DFT results

| compound | space group | system | method | remark | result |
|---|---|---|---|---|---|
| CsDyCdSe3 | Cmcm, no. 63 | at T = 600 K | r²SCAN+rVV10 | - | phonon frequency below which 50% of the heat is carried for a grain size of 100 nm 40 cm⁻¹; phonon frequency below which 90% of the heat is carried for a grain size of 100 nm 122 cm⁻¹ |
| BiCuW2O8 | P-1, no. 2 | hole transport | r²SCAN with spin–orbit coupling | The undoped crystal's own electrons and holes change the coefficient by 10 μV/K or more up to 10¹⁸ per cm³ at 600 K and up to 10¹⁹ at 900 K, and the second set's often at heavier doping and lower temperature too. Those values, of which some even have their sign reversed, hang on the gap, and on giving electrons and holes the same relaxation time. r2SCAN usually makes a gap too narrow. HSE06 gives these bands a gap of 1.81 eV; The holes are so heavy that they may hop rather than move in bands, which the calculation assumes | thermoelectric power at 300 K and a carrier density of 1e+18 cm⁻³ 722 μV/K; thermoelectric power at 300 K and a carrier density of 1e+19 cm⁻³ 524 μV/K; thermoelectric power at 300 K and a carrier density of 1e+20 cm⁻³ 326 μV/K; thermoelectric power at 300 K and a carrier density of 1e+21 cm⁻³ 131 μV/K |
| Sr2WO5 | C2/c, no. 15 | - | r2SCAN | - | ΔE_f -2.91 eV/atom |
| KCd(NO2)3 | R3 | - | r2SCAN | signs depend on the cell's orientation | d11 11.1 pC/N; d14 -7.0 pC/N; d15 -9.1 pC/N; d22 -3.1 pC/N; d31 1.4 pC/N; d33 -6.2 pC/N |